Computed values

| Crystal | Symmetry | Case | Functional | Remark | Calculated energy gap [eV] | lab value |
|---|---|---|---|---|---|---|
| YCuBi2 | P4/nmm, no. 129 | (100) surface plane, thickness t = 6.7 Å | HSE06 | - | 0.00 | - |
| PdZn3 | I4/mmm, no. 139 | (100) surface plane, thickness t = 3.7 Å | HSE06 | - | 0.00 | - |
| Rb2CrCl4 | I4/mmm, no. 139 | - | PBEsol+DMFT | - | 0.75 | - |
| theta-Al2O3 | - | - | HSE06@PBE | - | 6.59 | band gap 7.4 eV (θ) |
| Cs2SnZn2Te4 | C2/m, no. 12 | (010) surface plane, thickness t = 6.7 Å | PBEsol | - | 1.22 | - |
| Ca3N2 | C2/m, no. 12 | (100) surface plane, thickness t = 4.9 Å | GW (G0W0@r²SCAN) | - | 1.01 | bulk Ca3N2 (α, anti-bixbyite, Ia-3): band gap 1.55 eV |
| KLiZnTe2 | C2/m, no. 12 | - | HSE12 | - | 2.65 | - |
| MnPt6Ni5 | P2/m, no. 10 | - | HISS | - | 0.00 | - |
| LaTi2Ga4 | I4/mmm, no. 139 | (100) surface plane, thickness t = 6.8 Å | PBEsol | - | 0.00 | - |
| Ir2Rh3Pt2 | P-1, no. 2 | - | HISS | - | 0.00 | - |
| PtPd4Ni4 | I4/mmm, no. 139 | (100) surface plane, thickness t = 8.0 Å | HSE06 | - | 0.00 | - |
| ordered Hg0.5Zn0.5S0.75Te0.25 | P3m1, no. 156 | - | LDA | - | 0.00 | - |
| Li2CaGe | Fm-3m, no. 225 | (110) surface plane, thickness t = 13.9 Å | r²SCAN+D3(BJ)-ATM | - | 0.00 | - |
| V2Mn3CoSi2 | R3m | (11-20) surface, 3.9 Å film | PBEsol | doubtful | 0.00 | - |
| Hg3InGa2Te3I3 | P31m, no. 157 | - | RS-DDH | - | 1.59 | - |
| TaWMo2 | - | (010) film, about 9 Å thick (on the ordered crystal's own axes), with Nb for the outermost Mo | HSE06 | - | 0.00 | - |
| Li2SiO3 | Cmc21 | (110) surface, 14.0 Å film | PBE0@PBE | - | 6.58 | - |
| CaY4Rh5 | P4/mmm, no. 123 | (110) surface plane, thickness t = 9.6 Å | HSE06 | - | 0.00 | - |
| Sb2AsS2 | C2/m | - | r²SCAN+rVV10 | - | 0.31 | - |
| ZrTi2V2N5 | I4/mmm | (110) surface, 6.4 Å film | r²SCAN+rVV10 | - | 0.00 | - |
| Fe2P2O7 | C2/m, no. 12 | (010) surface plane, thickness t = 11.9 Å | HSE06 | doubtful: the cells may differ in a second way, such as a distortion that only some of them made, so their differences needn't come from the stated change | 3.52 | - |
| MgZrPdZn | F-43m, no. 216 | (110) surface plane, thickness t = 13.7 Å | r2SCAN | - | 0.00 | - |
| K3ScH4F2 | P-1 | - | GW (G0W0@r²SCAN) | - | 6.44 | - |
| Ti2Nb3Ru5 | C2/m | (100) surface, 12.9 Å film | HSE06 | - | 0.00 | - |